Calculated properties

* TiSe (space group P63/mmc): GGA-PBE formation energy from the elements -1.09 eV per atom [observed: TiSe (phase not stated): formation enthalpy = -222 kJ/mol (298.15 K, provisional value, uncertainty 42 kJ/mol, phase homogeneity range uncertain, calorimetry)]
* AlTaSe4 (space group P-6m2): MACE-MPA-0 (machine-learned potential) (remark: doubtful: it includes the strain energy of another functional's geometry) formation energy from the elements -0.56 eV per atom
* PbMgS2 (space group #156): PET-OMat-S (machine-learned potential) formation energy from the elements -0.85 eV per atom
* Ge5Si7 (space group #156): PBEsol+SOC (remark: doubtful: it includes the strain energy of another functional's geometry) formation energy from the elements 0.04 eV per atom
* PbSiGe2 (space group #3): GGA-PBE formation energy from the elements 0.36 eV per atom
* SrTiO3 (space group #160): GGA-PBEsol formation energy from the elements -3.28 eV per atom [observed: SrTiO3 (Pm-3m): formation enthalpy = -398.9 kcal/mol]
* Ga2TeS (space group #69): SCAN (remark: doubtful: it includes the strain energy of another functional's geometry) formation energy from the elements -0.30 eV per atom
* SnC3 (space group #115): SCAN formation energy from the elements 1.53 eV per atom
* SrPbIr2O6 (space group Pmn21): GGA-PBEsol (remark: doubtful: it includes the strain energy of another functional's geometry) formation energy from the elements -1.29 eV per atom
* IrInP (space group #216): DFT-LDA formation energy from the elements -0.01 eV per atom
* Y4ZnN4O (space group #215): SevenNet-0 (machine-learned potential) formation energy from the elements -1.09 eV per atom
* Li2AuCl3 (space group #164): PBE+D3 formation energy from the elements -1.23 eV per atom